First-principles data

Hf2WTiO8 (space group Imm2), (100) surface, 10.0 Å film / BLYP (remark: doubtful: it includes the strain energy of another functional's geometry) / surface energy 0.88 J/m2
Y<sub>4</sub>ScS<sub>4</sub> (space group I4/m), (101) slab, thickness t = 9.1 Å / r2SCAN+SOC / surface energy 1.16 J/m2
Y4N2STe2 (space group C2/m), (010) surface, 7.9 Å film / r2SCAN+D3(BJ) (remark: doubtful: it includes the strain energy of another functional's geometry) / surface energy 1.17 J/m2
HfTi2Se6 (space group P-31m), sheet, 1 layer / HSE06+D3(BJ) / ionization energy 5.61 eV
PbSe<sub>2</sub> (space group I4/mcm), substitutional Mn impurity at the Pb site (Mn<sub>Pb</sub>), substituted fraction x = 1/8 / HSE06 / computed widest gap near the Fermi level 0.485 eV / computed gap between filled and empty levels 0.485 eV / net spin moment of the cell 5 μB / largest spin moment on one atom 4.551 μB
ScTaO4 (space group P2/m), neutral Sc vacancy, 24-atom cell / RS-DDH / computed widest gap near the Fermi level 3.190 eV / computed gap between filled and empty levels 0.000 eV / net spin moment of the cell 3 μB / largest spin moment on one atom 0.419 μB
Rb<sub>2</sub>AcLaS<sub>4</sub> (space group P2/m), substitutional As impurity at the S site (As<sub>S</sub>) (next to 2 Ac, 1 La and 3 Rb), substituted fraction x = 1/16 / r2SCAN / substitution energy 3.36 eV
Ni<sub>3</sub>Te<sub>2</sub>Se<sub>4</sub> (space group C2/m), (110) slab, thickness t = 7.2 Å / SOGGA / density of states within about 0.2 eV of the Fermi level 0.637 states/eV per atom
MgLaPd2Al (space group P4/nmm), (100) surface, 8.5 Å film / r2SCAN+rVV10 / surface energy 1.26 J/m2
Sb2AsS2 (space group C2/m), Ga substituting for As, 16.7% Ga / r2SCAN+rVV10 / lattice constant a 10.95 Å / lattice constant b 3.981 Å / lattice constant c 12.47 Å / mean distance from the doped site to its 3 nearest neighbours 2.560 Å / change in volume per atom 0.884 %
MgZn<sub>2</sub>Al<sub>3</sub>Sb<sub>3</sub>Te<sub>3</sub> (space group Cm) / HSE06 / computed band gap 2.18 eV
TaNi (space group P4/nmm), Mo substituting for Ta, 1 in 16 / r2SCAN / lattice constant a 3.140 Å / lattice constant c 5.754 Å / mean distance from the doped site to its 14 nearest neighbours 2.849 Å / change in volume per atom -0.461 %
MgZrIrIn (space group F-43m), (110) slab, thickness t = 9.3 Å / SCAN+rVV10 (remark: doubtful: it includes the strain energy of another functional's geometry) / surface energy 1.81 J/m2
ordered In<sub>0.5</sub>Ga<sub>0.5</sub>Se<sub>0.5</sub>Te<sub>0.5</sub> (space group P6<sub>3</sub>mc) / r2SCAN+D3(BJ) / computed smallest direct gap 0.977 eV
CaAuInGa (space group C2/m), (100) surface, 10.4 Å film / BEEF-vdW / computed band gap 0.00 eV
Ba<sub>3</sub>Ir<sub>4</sub>In<sub>4</sub> (space group I-42m) / HSE06 / density of states within about 0.4 eV of the Fermi level 0.602 states/eV per atom
CaMgNi<sub>2</sub>In<sub>4</sub> (space group Amm2), (010) slab, thickness t = 10.5 Å / HSE06 / computed band gap 0.00 eV
CaMnF6 (space group C2/m), (100) surface, 11.7 Å film / PBEsol / ionization energy 7.99 eV
Rh<sub>5</sub>CuAl<sub>6</sub> (space group Immm), (001) slab, thickness t = 19.1 Å / PBEsol / work function 4.81 eV
WPt<sub>3</sub>Ni, (010) thin film, ≈14-Å-thick layer with the outermost Pt substituted by Au, indices in the ordered crystal's lattice basis / PBEsol / density of states within about 0.2 eV of the Fermi level 0.828 states/eV per atom
Nb<sub>6</sub>RuIn (space group Pm-3), substitutional Cu impurity at the Ru site (Cu<sub>Ru</sub>), substituted fraction x = 1/4 / r2SCAN+SOC / density of states within about 0.4 eV of the Fermi level 0.852 states/eV per atom
SnS (space group Cmc2<sub>1</sub>), free-standing 2D crystal, 1-layer slab / r2SCAN (remark: doubtful: it includes the strain energy of another functional's geometry) / energy of formation -0.44 eV/atom
Sc<sub>4</sub>RhPd<sub>3</sub> (space group P4/mmm), (110) slab, thickness t = 9.1 Å / r2SCAN+SOC (remark: doubtful: it includes the strain energy of another functional's geometry) / surface energy 1.34 J/m2
BaAgBiS3 (space group P21/m), (010) surface, 8.2 Å film / HSE06 / mean distance to the nearest neighbour 2.606 Å / distance between the film's outermost nuclei 7.896 Å / shortest distance between two atoms 2.332 Å